Formula & Space group & System & Functional & Remark & Result \\
\hline
Al$_6$CoCu$_2$Rh & No. 156 & - & HISS & - & density of states within about 0.4 eV of the Fermi level 0.236 states/eV per atom \\
RhCu$_{5}$ & Pm & - & DFT (LDA) & - & density of states within about 0.4 eV of the Fermi level 0.578 states/eV per atom \\
Hf$_{3}$PdNiSi$_{3}$ & Amm2 & neutral vacancy on the Hf sublattice (V$_{\mathrm{Hf}}$) (next to 6 Hf, 4 Ni and 5 Si), supercell of 48 atoms & TM & - & density of states within about 0.4 eV of the Fermi level 0.453 states/eV per atom \\
α-Sn & Fd$\bar{3}$m & - & HSE12 & - & density of states within about 0.4 eV of the Fermi level 0.029 states/eV per atom \\
MoRu6Al5 & Immm & Ir substituting for Ru (next to 7 Al and 1 Mo), 1 in 12 & r²SCAN+SOC & - & density of states within about 0.4 eV of the Fermi level 0.418 states/eV per atom \\
V2Pd & Fd-3m & neutral V-on-Pd antisite, 24-atom cell & DFT-HSE06 & - & density of states within about 0.4 eV of the Fermi level 0.623 states/eV per atom \\
Al4NP2Sb & Pmm2 & - & DFT-HSE06 & - & density of states within about 0.4 eV of the Fermi level 0.049 states/eV per atom \\
NbW$_{7}$ & P4/mmm & Ti replacing W (Ti$_{\mathrm{W}}$) (site 4 of 4), on 1 of 28 sublattice sites & DFT-PBEsol & - & density of states within about 0.4 eV of the Fermi level 0.416 states/eV per atom \\
Fe$_{2}$Pt$_{3}$ & Fdd2 & - & DFT-r2SCAN & - & density of states within about 0.4 eV of the Fermi level 0.660 states/eV per atom; spin polarisation near the Fermi level -51.91 %; largest spin moment on one atom 3.389 μB \\
Ta3Mo3C5N & P2 & - & OFR2 & - & density of states within about 0.4 eV of the Fermi level 0.498 states/eV per atom \\
famatinite-type Cu$_{3}$AsSe$_{4}$ & - & Bi replacing Se (Bi$_{\mathrm{Se}}$), on 1 of 16 sublattice sites & PBEsol+D3 & - & density of states within about 0.4 eV of the Fermi level 0.421 states/eV per atom \\
ordered PtSe$_{1.2}$Te$_{0.8}$ & P$\bar{3}$m1 & Ga replacing Pt (Ga$_{\mathrm{Pt}}$) (next to 3 Se and 3 Te), on 1 of 20 sublattice sites & r²SCAN+SOC & - & density of states within about 0.4 eV of the Fermi level 0.297 states/eV per atom \\
TaNi$_{5}$ & Cmmm & - & r²SCAN+SOC & - & density of states within about 0.4 eV of the Fermi level 0.872 states/eV per atom \\
Mg$_{3}$Zr$_{4}$ & P6$_{3}$/m & - & DFT-HSE06 & - & density of states within about 0.4 eV of the Fermi level 0.635 states/eV per atom \\
Ca$_{6}$VO$_{8}$ & I4/mmm & - & WC & doubtful: the average over energy may be far from the value at the Fermi level itself, and can even change the other way & density of states within about 0.4 eV of the Fermi level 0.269 states/eV per atom \\
Ti$_{3}$TaN & Pm$\bar{3}$m & - & DFT-HSE06 & - & density of states within about 0.4 eV of the Fermi level 0.421 states/eV per atom \\
GdIr$_{2}$Si$_{2}$ & I4/mmm & Zn replacing Si (Zn$_{\mathrm{Si}}$), on 1 of 10 sublattice sites & DFT-HSE06 & not the ground state & density of states within about 0.4 eV of the Fermi level 0.240 states/eV per atom; spin polarisation near the Fermi level 0.09 %; net spin moment of the cell 35.22 μB; largest spin moment on one atom 7.078 μB \\
Nb$_{4}$O$_{5}$ & P4$_{2}$/nmc & Sb replacing Nb (Sb$_{\mathrm{Nb}}$), on 1 of 16 sublattice sites & DFT-r2SCAN & doubtful: a missing or small moment may come from starting with too little spin, or none & density of states within about 0.4 eV of the Fermi level 0.312 states/eV per atom \\
Ti$_{4}$InN & P2$_{1}$/m & Pb replacing In (Pb$_{\mathrm{In}}$), on 1 of 4 sublattice sites & DFT-r2SCAN & - & density of states within about 0.4 eV of the Fermi level 0.838 states/eV per atom \\
BaSrCa$_{2}$Pt & P4/mmm & - & r²SCAN+rVV10 & - & density of states within about 0.4 eV of the Fermi level 0.761 states/eV per atom \\
MgPtCu4 & F-43m & neutral Cu-on-Mg antisite, 24-atom cell & DFT-HSE06 & - & density of states within about 0.4 eV of the Fermi level 0.274 states/eV per atom \\
Ti$_{5}$Sn$_{2}$ & C2/m & neutral vacancy on the Ti sublattice (V$_{\mathrm{Ti}}$) (site 3 of 3), supercell of 28 atoms & HSEsol & - & density of states within about 0.4 eV of the Fermi level 0.671 states/eV per atom \\
Hf2Au2In & P42/mnm & Pb substituting for In, 1 in 8 & DFT-HSE06 & - & density of states within about 0.4 eV of the Fermi level 0.434 states/eV per atom \\
HfZrMoIr & F-43m & neutral Hf-on-Ir antisite, 32-atom cell & DFT-PBEsol & - & density of states within about 0.4 eV of the Fermi level 0.651 states/eV per atom \\
YAuSi & P$\bar{6}$m2 & neutral vacancy on the Si sublattice (V$_{\mathrm{Si}}$), supercell of 36 atoms & MS1 & - & density of states within about 0.4 eV of the Fermi level 0.510 states/eV per atom \\
Ti$_{4}$InC$_{2}$P & P$\bar{6}$m2 & - & DFT (LDA) & - & density of states within about 0.4 eV of the Fermi level 0.518 states/eV per atom \\
MgScPtAu & F$\bar{4}$3m & Ag replacing Au (Ag$_{\mathrm{Au}}$), on 1 of 16 sublattice sites & DFT-HSE06 & - & density of states within about 0.4 eV of the Fermi level 0.415 states/eV per atom \\
U$_{2}$Co$_{3}$Si & P6$_{3}$/mmc & - & PBEsol+SOC & - & density of states within about 0.4 eV of the Fermi level 1.611 states/eV per atom; largest spin moment on one atom 0.129 μB; largest orbital moment on one atom, in size 0.067 μB \\
MgYAlGe$_{2}$ & P3m1 & Li replacing Mg (Li$_{\mathrm{Mg}}$), dopant: Li, 25% & DFT-HSE06 & - & density of states within about 0.4 eV of the Fermi level 0.162 states/eV per atom \\
LaPt$_{3}$Al$_{2}$ & Cmcm & neutral vacancy on the La sublattice (V$_{\mathrm{La}}$), supercell of 24 atoms & DFT-r2SCAN & - & density of states within about 0.4 eV of the Fermi level 0.363 states/eV per atom \\
NbPtCu$_{2}$Ni$_{2}$ & Imm2 & - & DFT-r2SCAN & - & density of states within about 0.4 eV of the Fermi level 0.575 states/eV per atom; energy of mixing from NbPtCu4 and NbPtNi4 in the F-43m structure 1.932 meV/atom \\
NbW$_{3}$Se$_{8}$ & Imm2 & Sb replacing W (Sb$_{\mathrm{W}}$) (site 1 of 2), on 1 of 6 sublattice sites & GFN1-xTB (tight binding) & doubtful: it relaxed to a cell whose proportions differ from the given one's by over 8% & density of states within about 0.4 eV of the Fermi level 0.373 states/eV per atom \\